Computed values

bare TiN(100), MoCl5 adsorbed on a full inhibitor layer of iodoethane (bound by EtI → C2H5* + I*; 1.7 per nm²), 1.78 nm² cell, gas at 10 Pa / transition-state theory on r2SCAN+rVV10 (remark: not checked against measurements; its electronic state is in doubt; the inhibitors move aside, over an unknown barrier; with estimated vibrations) / log10 of the equilibrium fractional coverage by the intact molecule, ignoring reactions (400 °C): 0.0
bare (110) face of tungsten, triisobutylaluminium adsorbed on a full inhibitor layer of aniline (bound by aniline → C6H6N* + ½ H2; 2.7 per nm²), 1.48 nm² cell, gas at 10 Pa / transition-state theory on rev-vdW-DF2//r2SCAN+rVV10 (remark: not checked against measurements; with estimated vibrations) / log10 of the equilibrium fractional coverage by the intact molecule, ignoring reactions (250 °C): -4.2
amorphous HfO₂ with 6.7 OH/nm², H2O adsorbed on a full inhibitor layer of 1-hexyne (bound by BuCCH + OH* → C6H9* + H2O; 5.0 per nm²), 1.19 nm² cell, gas at 10 Pa / transition-state theory on rev-vdW-DF2//r2SCAN+rVV10 (remark: r2SCAN+rVV10 missed its lab check on layers' densities and losses; one patch of a glass that a learned potential made; the reference surface relaxed to a lower form) / log10 of the equilibrium fractional coverage by the intact molecule, ignoring reactions (250 °C): -5.1
amorphous TiO₂ substrate (OH coverage 4.1 nm⁻²) on which Mo(C₆H₆)₂ has reacted to give surface-bound Mo(C₆H₆) and free C₆H₆, H2 adsorbed, 1.46 nm² cell, gas at 10 Pa / transition-state theory on HSE06-D3(BJ)//r2SCAN+rVV10 (remark: not checked against measurements; one patch of a glass that a learned potential made; the precursor's own reaction is doubtful) / log10 of the equilibrium fractional coverage by the intact molecule, ignoring reactions (250 °C): -8.4